Calculations on the reaction AlH3(N(CH3)3)* → AlH2(N(CH3)3)* + H* on Al-terminated RuAl(100) precovered with 1.9 dmbd per nm² (1.61 nm² cell, dmbd: 2,3-dimethylbutadiene) with harmonic transition-state theory on optB88-vdW//rev-vdW-DF2 (remark: the same calculation in rev-vdW-DF2 missed its lab check on clean surfaces' barriers; may be too fast, as any rise to the separated fragments isn't counted) yield a 200 °C forward rate constant, log10(k/s⁻¹) of 1.9, a 300 °C forward rate constant, log10(k/s⁻¹) of 4.0, a 400 °C forward rate constant, log10(k/s⁻¹) of 5.4 and a log10 of the reactive sticking coefficient at 300 °C, neglecting site blocking by the layer of 0.0. Calculations on the reaction Rh(cod)(Cp)* → Rh(cyclo[CCH2CH2CHCHCH2CH2CH])(Cp)* + H* on Rh(100) (cod: 1,5-cyclooctadiene) with harmonic transition-state theory on RPBE//rev-vdW-DF2 (remark: only an estimate, as no saddle converged) yield a 200 °C forward rate constant, log10(k/s⁻¹) of 3.3, a 300 °C forward rate constant, log10(k/s⁻¹) of 4.8, a 400 °C forward rate constant, log10(k/s⁻¹) of 5.9 and a base-10 logarithm of the reactive sticking coefficient at 300 °C of -10.3. With harmonic transition-state theory on optB88-vdW//rev-vdW-DF2, we obtain for the reaction Ru(tmm)(CO)3* + O* → Ru(CH2C(CH)CH2)(CO)3* + OH* on Ru(10-15) precovered with 8.9 O per nm² (1.69 nm² cell, tmm: trimethylenemethane) (remark: the same calculation in rev-vdW-DF2 missed its lab check on clean surfaces' barriers; the layer rearranges into a higher form than its reference, and a lower one may exist; an adsorbed state may be short-lived; the layer rearranges into a lower form than its reference; the layer has a lower arrangement that the search missed; the barrier may be far too high, as the path may not begin at the reactant's lowest pose; the search may have missed a lower arrangement of the layer; may be too fast, as any rise to the separated fragments isn't counted) a base-10 logarithm of the per-site forward rate constant in s⁻¹ at 200 °C and unit coverages of -3.1, a base-10 logarithm of the per-site forward rate constant in s⁻¹ at 300 °C and unit coverages of -0.2 and a base-10 logarithm of the per-site forward rate constant in s⁻¹ at 400 °C and unit coverages of 1.9. Calculations on the reaction Al(iPr-amd)Cl* → AlCl* + iPr-amd* on Al/Cu-terminated η2-CuAl(001) (axes b < c < a) (iPr-amd: N,N'-diisopropylacetamidinate) with harmonic transition-state theory on RPBE//rev-vdW-DF2 (remark: DFT didn't follow the whole path) yield a 200 °C forward rate constant, log10(k/s⁻¹) of 1.6, a 300 °C forward rate constant, log10(k/s⁻¹) of 3.9, a 400 °C forward rate constant, log10(k/s⁻¹) of 5.5 and a log10 of the reverse rate coefficient in s⁻¹ per surface site at 300 °C, for unit coverages of the reacting species of 2.0. With harmonic transition-state theory on RPBE//rev-vdW-DF2, we obtain for dissociation of adsorbed cyclo[CCCH2CH2CHCHCH2CH2] into cyclo[CCCH2CH2CCHCH2CH2]* and H* on Ir(100) a 200 °C forward rate constant, log10(k/s⁻¹) of 11.2, a 300 °C forward rate constant, log10(k/s⁻¹) of 11.5, a 400 °C forward rate constant, log10(k/s⁻¹) of 11.8 and a log10 of the reverse rate coefficient in s⁻¹ per surface site at 300 °C, for unit coverages of the reacting species of 6.7. Calculations on the reaction MoF5* → MoF4* + F* on Si-terminated tetragonal MoSi2(112) precovered with 6.5 Cl per nm² (1.24 nm² cell) with harmonic transition-state theory on r2SCAN+rVV10//rev-vdW-DF2 (remark: the same calculation in rev-vdW-DF2 missed its lab check on clean surfaces' barriers; the surface itself rearranges; the layer rearranges into a higher form than its reference, and a lower one may exist; may include a further rebuilding of the surface; may be too fast, as any rise to the separated fragments isn't counted) yield a 200 °C forward rate constant, log10(k/s⁻¹) of 5.3, a 300 °C forward rate constant, log10(k/s⁻¹) of 6.3, a 400 °C forward rate constant, log10(k/s⁻¹) of 7.0 and a log10 of the reactive sticking coefficient at 300 °C, neglecting site blocking by the layer of 0.0. With harmonic transition-state theory on rev-vdW-DF2, we obtain for AlCl3* dissociation to AlCl2* and Cl* on the Al/Sc-terminated Al3Sc(111) surface at a preadsorbed Al coverage of 16.4 nm⁻² (slab cell with a surface area of 1.16 nm²) (remark: this method missed its lab check on clean surfaces' barriers; the surface itself rearranges; an adsorbed state may be short-lived; may be too fast, as any rise to the separated fragments isn't counted; further bonds break past the saddle) a 200 °C forward rate constant, log10(k/s⁻¹) of 7.8, a 300 °C forward rate constant, log10(k/s⁻¹) of 8.7 and a 400 °C forward rate constant, log10(k/s⁻¹) of 9.3. With harmonic transition-state theory on r2SCAN+rVV10//rev-vdW-DF2, we obtain for CH3CCHCCH3_ads → CH3CCHCCH2_ads + H_ads on aluminum-terminated NiAl(100) (remark: the same calculation in rev-vdW-DF2 missed its lab check on barriers) a 200 °C forward rate constant, log10(k/s⁻¹) of 0.8, a 300 °C forward rate constant, log10(k/s⁻¹) of 2.9, a 400 °C forward rate constant, log10(k/s⁻¹) of 4.4 and a log10 of the reverse rate coefficient in s⁻¹ per surface site at 300 °C, for unit coverages of the reacting species of 3.9. With harmonic transition-state theory on rev-vdW-DF2, we obtain for MoF6* → MoF5* + F* on Mo(110) precovered with 3.6 CH3/nm² (slab cell with a surface area of 1.12 nm²) (remark: this method missed its lab check on clean surfaces' barriers; it may split as it lands; the saddle is mainly another motion than the bond's breaking; may be too fast, as any rise to the separated fragments isn't counted; further bonds break past the saddle) a 200 °C forward rate constant, log10(k/s⁻¹) of 6.5, a 300 °C forward rate constant, log10(k/s⁻¹) of 7.6 and a 400 °C forward rate constant, log10(k/s⁻¹) of 8.4. Calculations on the reaction Ti(C2H5)CpCl2* → TiCpCl2* + C2H5* on Al-terminated Al3Ti(110) with harmonic transition-state theory on rev-vdW-DF2 (remark: this method missed its lab check on barriers; a bond is so stretched that an adsorbate may be little more than its pieces; no saddle was found on the path) yield a 200 °C forward rate constant, log10(k/s⁻¹) of 9.3, a 300 °C forward rate constant, log10(k/s⁻¹) of 10.2 and a 400 °C forward rate constant, log10(k/s⁻¹) of 10.8. Calculations on the reaction RhF6* → RhF5* + F* on Al/Rh-terminated RhAl(110) precovered with 15.8 Rh per nm² (1.01 nm² cell) with harmonic transition-state theory on RPBE//rev-vdW-DF2 (remark: the surface itself rearranges; the program warned about an electronic state; may be too fast, as any rise to the separated fragments isn't counted) yield a 200 °C forward rate constant, log10(k/s⁻¹) of 5.6, a 300 °C forward rate constant, log10(k/s⁻¹) of 6.8 and a 400 °C forward rate constant, log10(k/s⁻¹) of 7.7. Calculations on cyclo[C(CH2CH3)(SiCl2)CHCHCHCH]* → EtCp* + SiCl2* on Co/Si-terminated CoSi2(110) with harmonic transition-state theory on r2SCAN+rVV10//rev-vdW-DF2 (remark: the same calculation in rev-vdW-DF2 missed its lab check on barriers) yield a 200 °C forward rate constant, log10(k/s⁻¹) of 5.0, a 300 °C forward rate constant, log10(k/s⁻¹) of 6.5, a 400 °C forward rate constant, log10(k/s⁻¹) of 7.6 and a log10 of the reverse rate coefficient in s⁻¹ per surface site at 300 °C, for unit coverages of the reacting species of 5.4. Calculations on the reaction Al(C2H5)2Cl* → Al(C2H5)Cl* + C2H5* on Al-terminated Ni2Al3(10-11) with harmonic transition-state theory on RPBE//rev-vdW-DF2 yield a 200 °C forward rate constant, log10(k/s⁻¹) of 9.2, a 300 °C forward rate constant, log10(k/s⁻¹) of 9.6, a 400 °C forward rate constant, log10(k/s⁻¹) of 10.0, a log10 of the reverse rate coefficient in s⁻¹ per surface site at 300 °C, for unit coverages of the reacting species of 6.2 and a base-10 logarithm of the reactive sticking coefficient at 300 °C of -0.4. With harmonic transition-state theory on RPBE//rev-vdW-DF2, we obtain for hydrogen loss from adsorbed SiH3N(CH3)2 (SiH3N(CH3)2* → SiH2N(CH3)2* + H*) on the Si-terminated C54-TiSi2(111) slab carrying 8.8 preadsorbed CH3/nm² (slab cell with a surface area of 1.36 nm²) (remark: the surface itself rearranges; an adsorbed state may be short-lived; it may split as it lands; the barrier may be far too high, as the path may not begin at the reactant's lowest pose; the layer rearranges into a higher form than its reference, and a lower one may exist; may include a further rebuilding of the surface; may be too fast, as any rise to the separated fragments isn't counted; the reactant is unbound in this method, so this means little) a 200 °C forward rate constant, log10(k/s⁻¹) of -10.3, a 300 °C forward rate constant, log10(k/s⁻¹) of -6.6 and a 400 °C forward rate constant, log10(k/s⁻¹) of -4.0. With harmonic transition-state theory on rev-vdW-DF2, we obtain for SiH3Cl* ⟶ SiH2Cl* + H* on a 17.7 nm⁻² Pt-precovered, Si-terminated PtSi(011) surface (b < a < c) (slab cell with a surface area of 1.58 nm²) (remark: this method missed its lab check on clean surfaces' barriers; an adsorbed state may be short-lived; it may split as it lands; the path may rise further; only an estimate, as no saddle converged; further bonds break past the saddle) a 200 °C forward rate constant, log10(k/s⁻¹) of 12.8, a 300 °C forward rate constant, log10(k/s⁻¹) of 12.7 and a 400 °C forward rate constant, log10(k/s⁻¹) of 12.6. With harmonic transition-state theory on optB88-vdW//rev-vdW-DF2, we obtain for the reaction Al(iPr-amd)(C2H5)2* → Al(C2H5)2* + iPr-amd* on Al/Cu-terminated θ-CuAl2(101) (iPr-amd: N,N'-diisopropylacetamidinate) (remark: the same calculation in rev-vdW-DF2 missed its lab check on barriers) a 200 °C forward rate constant, log10(k/s⁻¹) of 11.5, a 300 °C forward rate constant, log10(k/s⁻¹) of 11.8, a 400 °C forward rate constant, log10(k/s⁻¹) of 12.0, a log10 of the reverse rate coefficient in s⁻¹ per surface site at 300 °C, for unit coverages of the reacting species of 9.5 and a base-10 logarithm of the reactive sticking coefficient at 300 °C of 0.0. With harmonic transition-state theory on optB88-vdW//rev-vdW-DF2, we obtain for the reaction Al(CH3)* → Al* + CH3* on Al-terminated Al3Ta(110) precovered with 9.3 C per nm² (slab cell with a surface area of 1.4 nm²) (remark: the same calculation in rev-vdW-DF2 missed its lab check on clean surfaces' barriers; the surface itself rearranges; the layer rearranges into a lower form than its reference; the layer has a lower arrangement that the search missed; counts from the reactant's rearranged layer; the top may be too high, as its layer is in a higher form than the reactant's; the search may have missed a lower arrangement of the layer; may include a further rebuilding of the surface) a 200 °C forward rate constant, log10(k/s⁻¹) of 11.3, a 300 °C forward rate constant, log10(k/s⁻¹) of 11.4 and a 400 °C forward rate constant, log10(k/s⁻¹) of 11.5. Calculations on bond scission in adsorbed HfHNF yielding HfHF* + N* on the Hf/N termination of HfN(100) with harmonic transition-state theory on r2SCAN+rVV10//rev-vdW-DF2 (remark: the same calculation in rev-vdW-DF2 missed its lab check on barriers) yield a 200 °C forward rate constant, log10(k/s⁻¹) of -20.9, a 300 °C forward rate constant, log10(k/s⁻¹) of -15.0, a 400 °C forward rate constant, log10(k/s⁻¹) of -10.8 and a log10 of the reverse rate coefficient in s⁻¹ per surface site at 300 °C, for unit coverages of the reacting species of 6.6. With harmonic transition-state theory on RPBE//rev-vdW-DF2, we obtain for the reaction CO2* → CO* + O* on Ni-terminated δ-Ni2Si(100) (axes b < a < c) precovered with 5.7 CO per nm² (slab cell with a surface area of 1.05 nm²) (remark: the layer rearranges into a higher form than its reference, and a lower one may exist; the reactant is unbound in this method, so this means little) a 200 °C forward rate constant, log10(k/s⁻¹) of 0.5, a 300 °C forward rate constant, log10(k/s⁻¹) of 2.3 and a 400 °C forward rate constant, log10(k/s⁻¹) of 3.6.